PET-MAD-S 1.6 (machine-learned potential) run on LaPdPb2Si (I4mm) finished: lowest optical phonon at the zone centre (negative if imaginary) = 53.84 cm⁻¹
PBEsol+D3 run on rhombohedral BiAlF6 (No. 148), at p = 16 GPa finished: lowest optical phonon at the zone centre (negative if imaginary) = 65.09 cm⁻¹
PBEsol run on Ba2InO3F (P4/nmm), +2% biaxial strain in the (001) plane, other dimensions held finished: lowest optical phonon at the zone centre (negative if imaginary) = 36.88 cm⁻¹, mean electronic relative permittivity = 3.970, long-wavelength refractive index (mean over directions) = 1.992, birefringence (extraordinary less ordinary index) = -0.070
PBEsol run on FeGaSi (F-43m) finished: lowest optical phonon at the zone centre (negative if imaginary) = 234.1 cm⁻¹